Computed values

Crystal; Functional; Shortest bond from adsorbate C to surface Mo [Å]; Shortest bond from adsorbate N to surface Mo [Å]; Longest C-H bond length within the adsorbate [Å]; C-C bond length within the adsorbate [Å]; C-N bond length within the adsorbate [Å]
CH2CN adsorbed on the Mo(110) surface; rev-vdW-DF2; 2.17; 2.06; 1.10; 1.44; 1.39